Computed values

orthorhombic palladium platinum germanide Pd2Pt4Ge3 (Amm2, orthorhombic); PBE (remark: doubtful: it includes the strain energy of another functional's geometry); energy of mixing from Pd2Ge and Pt2Ge in the P-62m structure 5.868 meV/atom